Computed values

PBEsol+SOC run on hexagonal CsLaS2 (cesium lanthanum sulfide) (P63/mmc, #194) finished: directionally averaged hole effective mass (harmonic mean) = 1.131 m0
HSEsol run on orthorhombic In2GaBAs4 (Pmm2, #25) finished: directionally averaged hole effective mass (harmonic mean) = 0.105 m0
PBEsol run on cubic BaCaAuAs (barium calcium gold arsenide) (F-43m, #216) finished: directionally averaged hole effective mass (harmonic mean) = 0.238 m0, G_Hill = 18.79 GPa, Hill Young's modulus E_H = 49.84 GPa, elastic stiffness coefficient c11 = 94.52 GPa, elastic stiffness coefficient c12 = 24.47 GPa
r2SCAN run on trigonal BiGaWO6 (bismuth gallium tungsten oxide) (P312, #149) finished: directionally averaged hole effective mass (harmonic mean) = 0.567 m0
LAK run on Mg2SeTe (R-3m) finished: directionally averaged hole effective mass (harmonic mean) = 0.364 m0
WC run on monoclinic BaMgPO4F (C2/c, #15) (remark: doubtful) finished: directionally averaged hole effective mass (harmonic mean) = 2.241 m0
r2SCAN run on Al6P5As (C222) finished: directionally averaged hole effective mass (harmonic mean) = 0.347 m0
TM run on ScGaAl2N4 (P2/m) finished: directionally averaged hole effective mass (harmonic mean) = 0.506 m0
r2SCAN run on tetragonal CaAg2SiTe4 (I-42m, #121) finished: directionally averaged hole effective mass (harmonic mean) = 0.446 m0
r2SCAN run on Sc2GaAlN4 (P3m1) finished: directionally averaged hole effective mass (harmonic mean) = 3.549 m0
HSE06 run on rhombohedral Ga7P4Sb3 (R3m, #160) (remark: doubtful: the gap is so narrow that the bands may be inverted) finished: directionally averaged hole effective mass (harmonic mean) = 0.149 m0
AM05 run on rhombohedral RbB2NbO6 (R-3, #148) (remark: doubtful) finished: directionally averaged hole effective mass (harmonic mean) = 2.018 m0
AK13 run on monoclinic Al2Ga2GeO8 (C2/m, #12) finished: directionally averaged hole effective mass (harmonic mean) = 4.544 m0
r2SCAN run on rhombohedral MnHfO3 (manganese hafnium oxide) (R-3, #148) (remark: doubtful) finished: directionally averaged hole effective mass (harmonic mean) = 4.200 m0
AM05 run on rhombohedral LaAlGa2O6 (lanthanum aluminum gallium oxide) (R-3, #148) finished: directionally averaged hole effective mass (harmonic mean) = 1.628 m0
optB86b-vdW run on InSe3 (P1) (remark: doubtful) finished: directionally averaged hole effective mass (harmonic mean) = 0.884 m0